{"compound": "nitrogen incorporated in place of oxygen in a low-density amorphous InGaZnO4 network (mass density 4.75 g/cm³)", "system": "where the host O had one 1.82 Å bond to Ga and two bonds to In of 2.15 and 2.16 Å", "method": "HSE06 hybrid DFT", "remark": "a learned potential made the glass; not checked against measurements, and a related check on crystals missed; the RPA puts such levels lower in energy; one site in one model", "transition level below conduction band (+1/-1) [eV]": 1.32}